compound; space group; case; method; remark; surface energy [J/m²]
Sr4Mg3Al(1 1 0) surface; P4/mmm, no. 123; 14.3 Å thin film; r2SCAN+rVV10; doubtful: it includes the strain energy of another functional's geometry; 0.62
NiAlNO; P4/nmm; (101) surface, 6.3 Å film; GGA-PBEsol; -; 0.72
SrMnSb2(1 0 1) surface; P4/nmm, no. 129; 8.1 Å thin film; HSE06; "not the ground state; doubtful: it includes the strain energy of another functional's geometry"; 0.86
AgCuSn; F-43m; (110) surface, 4.3 Å film; optB86b-vdW; doubtful: it includes the strain energy of another functional's geometry; 1.00
Sc5PdNi4; P4/mmm; (110) surface, 4.5 Å film; r²SCAN; -; 1.31
Hf3Ir2RhAl3; P-62m; (10-10) surface, 6.2 Å film; MS-PBEl; doubtful: it includes the strain energy of another functional's geometry; 2.33
La2C2O; C2/c; (010) surface, 8.6 Å film; TM; doubtful: it includes the strain energy of another functional's geometry; 0.86
Ta3Al; Cmcm; (010) surface, 14.2 Å film; EAM (force field); -; 1.69
CaScCu2Ge2(11-20) surface; P-3m1, no. 164; 6.3 Å thin film; HSE06; doubtful: it includes the strain energy of another functional's geometry; 1.38
Al5P4Sb(1 0 0) surface; I-4, no. 82; 8.8 Å thin film; SCAN+rVV10; doubtful: it includes the strain energy of another functional's geometry; 1.75
Cd3STe2(0 1 0) surface; Imm2, no. 44; 13.3 Å thin film; HSE06; -; 0.22
CrTi2ZrN4(11-20) surface; R3m, no. 160; 7.6 Å thin film; HSE06; doubtful: it includes the strain energy of another functional's geometry; 2.73